[r2SCAN] HfNi8 (I4/mmm), (110)-oriented surface, thickness t = 10.7 Å: average DOS within approximately ±0.2 eV of the Fermi level = 1.048 states/eV per atom, spin polarization near EF = -71.33 %, maximum local spin moment = 0.515 μB
[HSEsol] Ag3Al7 (C2/m), (110)-oriented surface, thickness t = 8.7 Å: average DOS within approximately ±0.2 eV of the Fermi level = 0.263 states/eV per atom
[BEEF-vdW] Zr2TaSiC4 (P3m1): average DOS within approximately ±0.2 eV of the Fermi level = 0.395 states/eV per atom
[PBEsol] Sr5Si4 (C2/m): average DOS within approximately ±0.2 eV of the Fermi level = 0.408 states/eV per atom, Hill shear modulus = 26.45 GPa, modulus of elasticity (Hill average) = 64.49 GPa, ν (Hill average) = 0.219, longitudinal sound speed in the polycrystalline material = 4.535 km/s, transverse sound velocity vt of the polycrystalline aggregate = 2.720 km/s
[r2SCAN+D4] Ca2GaSi (Amm2): average DOS within approximately ±0.2 eV of the Fermi level = 0.289 states/eV per atom, mean Fermi velocity ⟨vF⟩ = 4.560 10⁵ m/s
[LDA] MgRh2Ni (I-4m2): average DOS within approximately ±0.2 eV of the Fermi level = 1.155 states/eV per atom, mean Fermi velocity ⟨vF⟩ = 1.982 10⁵ m/s
[GAM] FeCoPd4 (P4/mmm): average DOS within approximately ±0.2 eV of the Fermi level = 0.911 states/eV per atom, spin polarization near EF = -74.10 %, maximum local spin moment = 3.209 μB
[r2SCAN+SOC] Au2Cu (I4/mmm), (001)-oriented surface, thickness t = 5.5 Å: average DOS within approximately ±0.2 eV of the Fermi level = 0.288 states/eV per atom
[r2SCAN+rVV10+SOC] Nb3SiN (Cmcm), (110)-oriented surface, thickness t = 12.5 Å: average DOS within approximately ±0.2 eV of the Fermi level = 0.543 states/eV per atom
[rMS-RPBEl] Zr3RuRh2 (P-3m1), (10-10)-oriented surface, thickness t = 11.9 Å: average DOS within approximately ±0.2 eV of the Fermi level = 0.780 states/eV per atom
[vdW-DF-cx] Ca2MgNi2 (Immm), (100)-oriented surface, thickness t = 10.3 Å (remark: doubtful): average DOS within approximately ±0.2 eV of the Fermi level = 0.518 states/eV per atom
[LDA] CuTiGe (Pnma), (010) surface, 7.6 Å film: average DOS within approximately ±0.2 eV of the Fermi level = 0.802 states/eV per atom
[GAM] MnPt3 (P63/mmc), (0001) surface, 11.2 Å film: average DOS within approximately ±0.2 eV of the Fermi level = 0.960 states/eV per atom, maximum local spin moment = 4.187 μB
[MGGAC] SrMg5In6, (010)-oriented film, approximately 7 Å in thickness, {110}-oriented in the parent tetragonal frame, aluminum in place of the outermost indium (remark: doubtful): average DOS within approximately ±0.2 eV of the Fermi level = 0.546 states/eV per atom
[r2SCAN] Zr3CoGe2 (Pnma), (100) surface, 5.3 Å film: average DOS within approximately ±0.2 eV of the Fermi level = 0.900 states/eV per atom
[HSE06] Hf2CN (P4/nmm): average DOS within approximately ±0.2 eV of the Fermi level = 0.150 states/eV per atom